Computed values

LDA run on polar orthorhombic (Pca21) HfO₂ with Ca on 6.25% of the cation sites and compensating vacancies on 3.12% of the O sites, (001) film at -2% biaxial strain, one quasi-random Hf30Ca2O62 cell, uniform polarization reversal with the polar and spacer layers swapping roles (remark: not checked against measurements) finished: polarization reversal barrier = 70.5 meV per formula unit, E_reversed − E_initial (dopants fixed in place) = 57.5 meV per formula unit, switched charge density along c divided by two (P_s) = 53.7 μC cm⁻²
LDA run on HfO₂ in the polar orthorhombic (Pca2₁) phase with anion-site N (3.12%) and compensating vacancies on 1.56% of the O sites, (001) film at -2% biaxial strain, Hf32O61N2 cell, uniform polarization reversal with oxygen crossing the cation planes, through Pbcm (remark: not checked against measurements) finished: polarization reversal barrier = 156.9 meV per formula unit, E_reversed − E_initial (dopants fixed in place) = 21.8 meV per formula unit, switched charge density along c divided by two (P_s) = 67.0 μC cm⁻²
LDA run on polar o-phase (Pca21) ZrO₂ containing uncompensated O vacancies at a site concentration of 3.12%, (001) film at 0% biaxial strain, Zr32O62 cell, uniform polarization reversal through the tetragonal structure (remark: not checked against measurements) finished: polarization reversal barrier = 45.4 meV per formula unit, E_reversed − E_initial (dopants fixed in place) = 0.2 meV per formula unit, switched charge density along c divided by two (P_s) = 58.9 μC cm⁻²
r2SCAN+rVV10 run on polar orthorhombic (Pca21) HfO2 with Y on 3.12% of the cation sites and V on 3.12% of the cation sites, stress-free, one quasi-random Hf30YVO64 cell, uniform polarization reversal with oxygen crossing the cation planes, through Pbcm (remark: not checked against measurements) finished: polarization reversal barrier = 155.0 meV per formula unit, E_reversed − E_initial (dopants fixed in place) = -0.6 meV per formula unit, switched charge density along c divided by two (P_s) = 71.6 μC cm⁻²
GGA-PBEsol run on polar orthorhombic (Pca21) HfO₂ with La on 6.25% of the cation sites and compensating vacancies on 1.56% of the O sites, (001) film at -2% biaxial strain, one quasi-random Hf30La2O63 cell, lowest unconstrained path found for polarization reversal in 32 formula units (remark: not checked against measurements) finished: polarization reversal barrier = 28.8 meV per formula unit
r²SCAN run on wurtzite AlN with 4.17% of the anions replaced by As, stress-free, Al48N46As2 cell, lowest unconstrained path found for polarization reversal in 48 formula units (remark: not checked against measurements) finished: polarization reversal barrier = 91.8 meV per formula unit
LDA run on polar orthorhombic (Pca21) HfO2 with Sr on 6.25% of the cation sites and compensating vacancies on 3.12% of the O sites, with the dopants filling adjacent cation planes in turn, normal to the polar phase's c axis, stress-free, Hf30Sr2O62 cell, uniform polarization reversal with the polar and spacer layers swapping roles (remark: not checked against measurements) finished: polarization reversal barrier = 96.3 meV per formula unit, E_reversed − E_initial (dopants fixed in place) = 58.6 meV per formula unit, switched charge density along c divided by two (P_s) = 49.0 μC cm⁻²
HSE06 on r2SCAN+rVV10 geometries run on wurtzite AlN with Mg on 8.33% of the cation sites and Ti on 8.33% of the cation sites, (0001) film at -1% biaxial strain, one quasi-random Al40Mg4Ti4N48 cell, uniform polarization reversal through the layered hexagonal structure (remark: not checked against measurements) finished: polarization reversal barrier = 391.3 meV per formula unit
GGA-PBEsol run on polar Pca2₁ phase of HfO₂ with 6.25 cat.% Al and 3.12 cat.% W, stress-free, one quasi-random Hf29Al2WO64 cell, lowest unconstrained path found for polarization reversal in 32 formula units (remark: not checked against measurements) finished: polarization reversal barrier = 38.2 meV per formula unit
r²SCAN run on polar orthorhombic (Pca21) HfO₂ with Be on 3.12% of the cation sites and compensating vacancies on 1.56% of the O sites, (111) film at +2% biaxial strain, one quasi-random Hf31BeO63 cell, uniform polarization reversal with oxygen crossing the cation planes, through Pbcm (remark: not checked against measurements) finished: polarization reversal barrier = 213.8 meV per formula unit, E_reversed − E_initial (dopants fixed in place) = 22.8 meV per formula unit, switched charge density along c divided by two (P_s) = 77.3 μC cm⁻²
LDA run on polar orthorhombic (Pca21) ZrO2 with Al on 3.12% of the cation sites and V on 3.12% of the cation sites, stress-free, one quasi-random Zr30AlVO64 cell, lowest unconstrained path found for polarization reversal in 32 formula units (remark: not checked against measurements) finished: polarization reversal barrier = 9.3 meV per formula unit
HSE06 on r2SCAN+rVV10 geometries run on Mg-doped wurtzite AlN with 18.8% cation substitution and compensating N vacancies on 6.25% of N sites, stress-free, one quasi-random Al39Mg9N45 cell, lowest unconstrained path found for polarization reversal in 48 formula units (remark: not checked against measurements) finished: polarization reversal barrier = 67.8 meV per formula unit
HSE06 on r2SCAN+rVV10 geometries run on Ti-doped polar orthorhombic ZrO₂ (Pca2₁) with Ti on 12.5% of cation sites, (001) film at 0% biaxial strain, one quasi-random Zr28Ti4O64 cell, lowest unconstrained path found for polarization reversal in 32 formula units (remark: not checked against measurements) finished: polarization reversal barrier = 8.8 meV per formula unit
r²SCAN run on Sn-doped polar orthorhombic ZrO₂ (Pca2₁) with Sn on 6.25% of cation sites, (001) film at -2% biaxial strain, one quasi-random Zr30Sn2O64 cell, uniform polarization reversal with the polar and spacer layers swapping roles (remark: not checked against measurements) finished: polarization reversal barrier = 44.8 meV per formula unit, E_reversed − E_initial (dopants fixed in place) = 0.0 meV per formula unit, switched charge density along c divided by two (P_s) = 57.4 μC cm⁻²
LDA run on polar o-Hf₀.₅Zr₀.₅O₂ co-doped with cation-site Y (6.25%) and anion-site H (3.12%), stress-free, one quasi-random Hf15Zr15Y2O62H2 cell, uniform polarization reversal with oxygen crossing the cation planes, through Pbcm (remark: not checked against measurements) finished: polarization reversal barrier = 142.2 meV per formula unit, E_reversed − E_initial (dopants fixed in place) = 1.1 meV per formula unit, switched charge density along c divided by two (P_s) = 65.9 μC cm⁻²
r2SCAN+rVV10 run on polar Pca2₁ phase of HfO₂ with 6.25 cat.% Ca and 12.5 cat.% Nb, stress-free, one quasi-random Hf26Nb4Ca2O64 cell, lowest unconstrained path found for polarization reversal in 32 formula units (remark: not checked against measurements) finished: polarization reversal barrier = 45.6 meV per formula unit
LDA run on ZnO (wurtzite), Na content 4.17% and Ga content 4.17% of cation sites, stress-free, one quasi-random Zn44Na2Ga2O48 cell, lowest unconstrained path found for polarization reversal in 48 formula units (remark: not checked against measurements) finished: polarization reversal barrier = 59.2 meV per formula unit
r2SCAN+rVV10 run on polar Pca2₁ phase of HfO₂ with 3.12 cat.% Sc and 3.12 cat.% V, stress-free, one quasi-random Hf30ScVO64 cell, uniform polarization reversal with oxygen crossing the cation planes, through Pbcm (remark: not checked against measurements) finished: polarization reversal barrier = 157.4 meV per formula unit, E_reversed − E_initial (dopants fixed in place) = -0.9 meV per formula unit, switched charge density along c divided by two (P_s) = 71.7 μC cm⁻²
r²SCAN run on Gd-substituted wurtzite GaN (33.3% cation-site substitution), (0001) film at +3% biaxial strain, one quasi-random Ga32Gd16N48 cell, lowest unconstrained path found for polarization reversal in 48 formula units (remark: not checked against measurements) finished: polarization reversal barrier = 44.3 meV per formula unit
r²SCAN run on polar orthorhombic (Pca21) HfO2 with Y on 12.5% of the cation sites and compensating vacancies on 3.12% of the O sites, (111) film at 0% biaxial strain, one quasi-random Hf28Y4O62 cell, uniform polarization reversal through the tetragonal structure (remark: not checked against measurements; the tetragonal structure is distorted) finished: polarization reversal barrier = 44.4 meV per formula unit, E_reversed − E_initial (dopants fixed in place) = 36.0 meV per formula unit, switched charge density along c divided by two (P_s) = 36.9 μC cm⁻²
r2SCAN+rVV10 run on Ce-doped polar orthorhombic HfO₂ (Pca2₁) with Ce on 6.25% of cation sites, (001) film at +3% biaxial strain, one quasi-random Hf30Ce2O64 cell, uniform polarization reversal with oxygen crossing the cation planes, through Pbcm (remark: not checked against measurements) finished: polarization reversal barrier = 172.5 meV per formula unit, E_reversed − E_initial (dopants fixed in place) = -0.1 meV per formula unit, switched charge density along c divided by two (P_s) = 74.7 μC cm⁻²
r²SCAN run on GaN (wurtzite), Zn content 4.17% and Sn content 4.17% of cation sites, stress-free, one quasi-random Ga44Zn2Sn2N48 cell, uniform polarization reversal through the layered hexagonal structure (remark: not checked against measurements) finished: polarization reversal barrier = 467.5 meV per formula unit, E_reversed − E_initial (dopants fixed in place) = 1.2 meV per formula unit, switched charge density along c divided by two (P_s) = 132.0 μC cm⁻²
r²SCAN run on AlN (wurtzite), B content 8.33% and La content 8.33% of cation sites, stress-free, one quasi-random Al40B4La4N48 cell, lowest unconstrained path found for polarization reversal in 48 formula units (remark: not checked against measurements) finished: polarization reversal barrier = 53.5 meV per formula unit
GGA-PBEsol run on polar orthorhombic (Pca21) ZrO₂ with Zn on 3.12% of the cation sites and compensating vacancies on 1.56% of the O sites, (001) film at -2% biaxial strain, one quasi-random Zr31ZnO63 cell, lowest unconstrained path found for polarization reversal in 32 formula units (remark: not checked against measurements; the path passes a structure below both polar states) finished: polarization reversal barrier = 24.9 meV per formula unit